Q: What does r2SCAN+rVV10 give for an Al(110)/PtCoO2(01-12) junction, coincidence cell 3?
A: The work of separation is 2.78 J/m², the shortest distance across is 1.83 Å and the contact potential is -0.848 eV.

Q: What does r2SCAN+rVV10 give for a Na(110)/Zr5Te6(11-20) junction, coincidence cell 3?
A: The work of separation is 0.838 J/m², the shortest distance across is 2.95 Å and the contact potential is -1.56 eV.